{"formula": "Sb on Si's site near the interface of pseudomorphic Si0.75Ge0.25 on Si(001)", "case": "2.0 Å into the Si from interface 1, at a site bonded to 4 Si", "xc": "DFT (r2SCAN)", "remark": "one site in one model; shallow levels aren't counted", "stable charge across the gap of Si0.75Ge0.25 [e]": 1}